Calculated properties

According to r²SCAN+rVV10, the reaction benzaldehyde → C7H6O(CH3)* (in which the surface's Si-C bond parts, with what it took from the surface in brackets) on methylated amorphous SiO$_{2}$ with 2.8 Si-CH$_{3}$/nm² and 1.4 OH/nm² (model of SiOCH) (1.45 nm² cell) (remark: one patch of a glass that a learned potential made; the slab may have a lower form) has an O–Si separation at the saddle point for the bond that forms of 1.81 Å, a C-C separation at the saddle point (bond formed in the reaction) of 2.10 Å, a d$_{TS}$(Si–C) of the bond cleaved in the reaction of 2.19 Å and a lower bound on the imaginary frequency along the reaction coordinate at the transition state of 725 cm⁻¹.